crystal; symmetry; case; experimental value; method; remark; result
PbIn; I-4m2; -; -; PBE; -; "density 8.670 g/cm³; mean distance to the nearest neighbour 3.184 Å; lattice constant a 6.157 Å; lattice constant c 3.254 Å; mean distance from the In site to its 6 nearest neighbours 3.207 Å"
MgZr2N3Cl; P4/mmm; -; -; LDA (VWN); doubtful; density of states within about 0.2 eV of the Fermi level 0.128 states/eV per atom
Cu2Mn2AsBi; P4mm; -; -; PW91; -; "density of states within about 0.2 eV of the Fermi level 0.535 states/eV per atom; spin polarisation near the Fermi level -34.98 %; largest spin moment on one atom 3.848 μB"
Co5Ag6Cu; P3m1; -; -; PBE; -; volume 14.6 Å³ per atom
MoRuN2; P3m1; -; -; PBEsol; -; density of states within about 0.2 eV of the Fermi level 0.667 states/eV per atom
ordered Sn0.25Ge0.375Si0.375; P3m1; pressurized to 8 GPa; -; B3PW91; -; calculated band gap 0.00 eV
LiEuIr; Pnma; -; -; PBE+U; -; volume 20.6 Å³ per atom
ordered Hf0.4Ti0.6N; I4/mmm; -; -; PBEsol; -; density of states within about 0.2 eV of the Fermi level 0.402 states/eV per atom
HfSiO4; Cmmm; -; -; HSE06@PBE; -; calculated smallest direct gap 3.641 eV
Al2InGaS6; P-6m2; -; -; PBEsol; -; energy of formation -0.60 eV per atom
TiVGe4; F222; +1% uniaxial strain along [010]; -; PET-OMat-S (machine-learned potential); -; volume 15.6 Å³ per atom
Ir2Si; P63/mmc; pressurized to 20 GPa; -; r2SCAN; -; change in volume -5.578 %
Sb2PCl; P3m1; at 3 GPa; -; PBEsol; -; "lattice constant a 3.720 Å; lattice constant c 23.27 Å; density 5.536 g/cm³; mean distance to the nearest neighbour 2.762 Å; shortest distance from P to its first shell of neighbours 2.556 Å; longest distance from P to its first shell of neighbours 2.614 Å"
SiO2; I-4; -; SiO2 (amorphous): electron mass 0.5 m_e (film, tunnelling effective mass, thermally grown thin oxide, Fowler-Nordheim tunnelling); PBEsol+D3(BJ); -; mean electron mass 0.56 electron masses
ordered Ge0.5Si0.5O2; P21; -; -; PBE; -; volume 15.5 Å³ per atom
GeSi5; P-6m2; -; -; MACE-MPA-0 (machine-learned potential); -; volume 21.0 Å³ per atom